1. cubic B1 Ge31 in I-43m, spin polarization neglected: r²SCAN density 5.30 g/cm³, cohesive energy 3.92 eV/atom, states at Fermi level 0.108 per eV per atom
2. PdCu2Se in Cmcm: r²SCAN density 8.38 g/cm³, energy above competing phases 142 meV/atom, cohesive energy 3.67 eV/atom, states at Fermi level 0.17 per eV per atom